According to r²SCAN, AsO2Cl3 (space group Cc) has a formation energy from the elements of -0.6 eV/atom.